DFT results

1. diamond cubic silicon, Sn–Fe defect pair (Sn_Si–Fe_i), charge +1, spin 3/2, about C2v symmetry, nucleus: Si with 4 Si at 2.35 to 2.36 Å, 4.55 Å from the atom with the most spin, mean of 2 alike: r²SCAN on HSE06 geometries integrated spin magnetization in the atom's Voronoi volume 0.005 electrons